First-principles data

Crystal & Symmetry & Method & Remark & Result \\
\hline
CsVS2 & C2/c & PBEsol & - & density of states within about 0.2 eV of the Fermi level 0.561 states/eV per atom; largest spin moment on one atom 0.399 μB \\
Sc₃CuAg₂Se₆ & P3̄1m & HSE06 & doubtful: it includes the strain energy of another functional's geometry & energy of mixing from ScCuSe2 and ScAgSe2 in the P-3m1 structure 15.40 meV/atom \\